MgZn3O4 (space group R-3m), N substituting for O (next to 6 Zn), 1 in 16
functional: HSEsol
theoretical energy of the lowest unoccupied state relative to the highest occupied state: 0.000 eV

trigonal ordered GaTe$_{0.25}$Se$_{0.5}$S$_{0.25}$ (space group P3m1), Bi dopant on a Te site (Bi$_{\mathrm{Te}}$), 1 out of 4
functional: PBE+D3(BJ)
remark: doubtful: the moment doesn't fit the electron count, so bands are partly filled on this k-mesh
theoretical energy of the lowest unoccupied state relative to the highest occupied state: 0.000 eV

rhombohedral CuInSSe (space group R3m), neutral Cu self-interstitial (Cu$_{\mathrm{i}}$), 28-site supercell
functional: vdW-DF
theoretical energy of the lowest unoccupied state relative to the highest occupied state: 0.000 eV

TaNb3P4 (space group Cm), Mo substituting for Nb (site 1 of 3), 16.7% Mo
functional: GGA-PBE
theoretical energy of the lowest unoccupied state relative to the highest occupied state: 0.000 eV

monoclinic Te$_{2}$S (space group C2), Sb dopant on a Te site (Sb$_{\mathrm{Te}}$), 1 out of 16
functional: PBE+D3(BJ)
theoretical energy of the lowest unoccupied state relative to the highest occupied state: 0.000 eV

calcium gold nitride Ca2AuN (space group P2_1/m)
functional: GGA-PBE
theoretical energy of the lowest unoccupied state relative to the highest occupied state: 0.000 eV

KLaC4 (space group C2), neutral C vacancy (5-fold site), 24-atom cell
functional: HSE06@PBE
theoretical energy of the lowest unoccupied state relative to the highest occupied state: 1.448 eV
M$_{tot}$ per cell: 2 μ_B
largest single-site spin moment (m$_{max}$): 0.455 μ_B

Ge2Si3 (space group Imm2), neutral Ge vacancy (site 4 of 4), 30-atom cell
functional: GFN1-xTB (tight binding)
theoretical energy of the lowest unoccupied state relative to the highest occupied state: 0.000 eV

trigonal Sn$_{2}$GeSeTe$_{2}$ (space group P3m1), Cu dopant on a Sn site (Cu$_{\mathrm{Sn}}$) (3-fold site), 1 out of 8
functional: WC
theoretical energy of the lowest unoccupied state relative to the highest occupied state: 0.000 eV

SiGe (space group Cmc21), neutral Ge-on-Si antisite, under +2.4% of biaxial strain in the (10-10) plane, 32-atom cell
functional: GGA-PBEsol
theoretical energy of the lowest unoccupied state relative to the highest occupied state: 0.066 eV

ZnSnSb2 (space group I-42d), Ga substituting for Sn, 1 in 8
functional: GGA-PBEsol
theoretical energy of the lowest unoccupied state relative to the highest occupied state: 0.000 eV

orthorhombic ordered Si$_{0.5}$Sn$_{0.25}$Ge$_{0.25}$ (space group Pmm2), neutral H at an interstitial site (H$_{\mathrm{i}}$), 24-site supercell
functional: GGA-PBEsol
theoretical energy of the lowest unoccupied state relative to the highest occupied state: 0.000 eV